DFT results

r2SCAN run on HgZnSiO4 in No. 82 finished: net magnetic moment μ = 0.0 μB/atom
r2SCAN run on Cs4Mg3Br4Cl6 in No. 64 finished: net magnetic moment μ = 0.0 μB/atom
r2SCAN run on Na2Si2O5 in P21 finished: net magnetic moment μ = 0.0 μB/atom
r2SCAN+U run on Ni6O7 in P-1 finished: net magnetic moment μ = 0.0 μB/atom